Cu4CdBaO6 (space group Pmm2); rMS-RPBEl (remark: doubtful: it includes the strain energy of another functional's geometry); formation energy from the elements: -0.83 eV/atom
In9GaPb2 (space group P4/mmm), +0.5% biaxial strain in the (010) plane; r2SCAN; lattice constant c: 12.53 Å; theoretical density: 7.790 g/cc; average distance from each atom to its closest neighbor: 3.247 Å
ordered Cd0.8Zn0.2S (space group I-4m2); PBEsol; polycrystalline transverse sound velocity: 2.039 km s⁻¹; Debye temperature from elastic constants: 238.4 K
PtPdHgIn (space group Pmmm), at 12 GPa; PBEsol; DOS within ~0.2 eV of E_F: 0.421 states/eV per atom; average v_F: 6.726 10⁵ m/s